DFT results

According to LAK on r2SCAN geometries, an O atom (bonded to 3 In and 1 Ga; 3.26 Å from the defect) at interstitial H (charge +1; as a hydroxyl; nearest metals Zn at 2.3 Å, In at 2.7 Å, In at 2.7 Å, In at 2.8 Å and Zn at 3.0 Å) in a-InGaZnO$_4$ cooled at a rate of 3 × 10¹² K/s (remark: such values missed their lab check; a learned potential made the glass) has a ¹⁷O NMR quadrupolar coupling parameter C_Q of -2.88 MHz.